DFT results

A neutral Pt vacancy in RhCo2Pt (P4/mmm) (32-atom cell) was studied in DFT-PBEsol, where its near-Fermi-level density of states (DOS, window half-width ≈ 0.4 eV) equals 1.402 states/eV per atom, its spin polarization P close to the Fermi level equals -30.59 %, its cell spin magnetic moment equals 36.84 μB and its largest atomic spin magnetic moment equals 1.877 μB. Within DFT-r2SCAN, Ti3Au3Zn3AlGa2 (P-1) is found to have a mean nearest-neighbour (NN) distance of aluminum for a coordination number of 12 of 2.802 Å. Within r2SCAN+D4, the (010) surface of Al2NP (Cm) (8.7 Å film) is found to have an electron affinity of 3.86 eV. The (11-20) surface of VFeSb (P63/mmc) (4.3 Å film) was studied in DFT-r2SCAN (remark: doubtful), where its net magnetization equals 0.18 Bohr magnetons per atom. Cs3PtO4 (I4/mmm, tetragonal) was studied in MACE-MPA-0 (machine-learned potential), where its Hill-averaged shear modulus GH equals 11.90 GPa, its E_Hill equals 31.87 GPa, its single-crystal elastic constant C11 equals 65.21 GPa, its single-crystal elastic constant C12 equals 34.25 GPa, its single-crystal elastic constant C13 equals 17.45 GPa and its single-crystal elastic constant C33 equals 42.37 GPa. the (110) Ti2NbIn surface (Fm-3m, cubic) (4.6 Å thick film) was studied in DFT-HSE06, where its near-Fermi-level density of states (DOS, window half-width ≈ 0.2 eV) equals 0.778 states/eV per atom. Within r2SCAN+D3(BJ)-ATM, the (100) Cu2HfS3 surface (P21/m, monoclinic) (18.1 Å thick film) is found to have an E_vac − E_VBM of 5.04 eV. ordered Cd0.5Zn0.5Se0.75Te0.25 (Pm, monoclinic) was studied in r2SCAN+rVV10, where its theoretical maximum bandgap in the neighbourhood of the Fermi energy equals 1.213 eV and its theoretical HOMO-LUMO gap equals 1.213 eV. ordered Fe3Si0.75Ge0.25 (Pm-3m, cubic) was studied in DFT-PBEsol, where its ΔH_mix relative to Fe3Ge (Fm-3m) and Fe3Si (Fm-3m) equals 1.738 meV atom⁻¹. the (110) V4Cr5 surface (I4/mmm, tetragonal) (6.1 Å thick film) was studied in mBEEF, where its work function Φ equals 4.85 eV. A 2D slab of USeO5 (P21/m, monoclinic) (1 layer thick) was studied in rVV10, where its hole effective mass (harmonic mean over directions) equals 2.911 m_0. Within DFT-PBEsol, the point defect Pt_{Au} in Nb2Ru2Au (P4/mbm, tetragonal) (site fraction 1/6) is found to have a near-Fermi-level density of states (DOS, window half-width ≈ 0.4 eV) of 0.646 states/eV per atom. Within HSE06+D3(BJ), ZnRe2O8 (P-3m1, trigonal) (remark: doubtful: it includes the strain energy of another functional's geometry) is found to have a ΔEf of -1.42 eV atom⁻¹. Within DFT (LDA), the point defect V_{In}^× in Fr2AgInCl6 (Fm-3m, cubic) (40 atoms per supercell, pure elements as reference) (remark: doubtful: it includes the strain energy of another functional's geometry) is found to have a formation enthalpy of 4.46 eV. The point defect Sb_{Sn} (site 2 of 3) in Pb3Sn3SSe5 (P3m1, trigonal) (site fraction 1/12) was studied in PET-OMat-S (machine-learned potential), where its energy of substitution equals 0.72 eV. The (100) surface of BaBF5 (Pmn21) (5.0 Å film) was studied in DFT-HSE06, where its theoretical bandgap energy equals 8.99 eV. ordered Rb0.8K0.2F (I4/mmm, tetragonal) was studied in DFT-PBEsol, where its average volume per atom equals 21.4 A^3/atom. Within DFT-PBEsol, the (110) KNa2Sb surface (Fm-3m, cubic) (8.2 Å thick film) is found to have an E_surf of 0.41 J m⁻². Within rMS-RPBEl, the point defect P_{N} in Zr2InN MAX phase (P doping level: 25%) is found to have a near-Fermi-level density of states (DOS, window half-width ≈ 0.4 eV) of 0.424 states/eV per atom. A neutral Cu vacancy (14-fold site) in Mg5RhCu4 (P4/mmm) (40-atom cell, from the pure elements) was studied in DFT-r2SCAN, where its formation enthalpy equals 0.52 eV. Within r2SCAN+D3(BJ)-ATM, the point defect Ta_{Zr} (14-fold site) in Zr9Mo4O3 (P63/mmc, hexagonal) (site fraction 1/18) is found to have a near-Fermi-level density of states (DOS, window half-width ≈ 0.4 eV) of 0.634 states/eV per atom. Within DFT-PBEsol, Fe4Co6NiPd5 (P-1, triclinic) is found to have a ΔEf of 0.09 eV atom⁻¹. the (010) Zr2TiIr2In3 surface (Amm2, orthorhombic) (12.9 Å thick film) was studied in DFT (LDA), where its near-Fermi-level density of states (DOS, window half-width ≈ 0.2 eV) equals 0.606 states/eV per atom. Within DFT-PBEsol, a (100)-oriented film of YMn2GeSi (~8 Å thick) is found to have a lattice parameter a of 3.864 Å, a b lattice parameter of 10.44 Å, a mean distance to the closest neighbouring atom of 2.454 Å and a separation of the outermost nuclei along the surface normal of 6.062 Å. As substituting for Te (3-fold site) in In2Te3 (Cm) (1 in 21) was studied in DFT-PBEsol (remark: doubtful), where its cell spin magnetic moment equals 0.370 μB and its largest atomic spin magnetic moment equals 0.033 μB. ZnPbF6 (R-3, rhombohedral) was studied in DFT-r2SCAN, where its theoretical bandgap energy equals 2.39 eV. The point defect Zn_{Cd} (next to 4 Se) in ordered Cd0.8Hg0.2S0.6Se0.4 (Cm, monoclinic) (site fraction 1/12) was studied in DFT-r2SCAN, where its energy of substitution equals -0.21 eV. Within MS1, K2Li2RhO4 (C2/m, monoclinic) (remark: doubtful: it includes the strain energy of another functional's geometry) is found to have a ΔEf of -1.49 eV atom⁻¹. Se substituting for Te (site 1 of 2) in BaCu2Te2 (Pnma) (1 in 16) was studied in HSE03, where its theoretical maximum bandgap in the neighbourhood of the Fermi energy equals 1.153 eV and its theoretical HOMO-LUMO gap equals 1.153 eV. Within r2SCAN+SOC, the (100) YIrZn surface (Cmcm, orthorhombic) (6.2 Å thick film) is found to have a near-Fermi-level density of states (DOS, window half-width ≈ 0.2 eV) of 0.459 states/eV per atom. Within HSEsol, Sc4RhGa3 (P4/mmm, tetragonal) is found to have a theoretical bandgap energy of 0.00 eV. The point defect Ta_{Mo} in Nb2MoSi2 (P4/mbm, tetragonal) (site fraction 1/6) was studied in AM05, where its near-Fermi-level density of states (DOS, window half-width ≈ 0.4 eV) equals 0.628 states/eV per atom.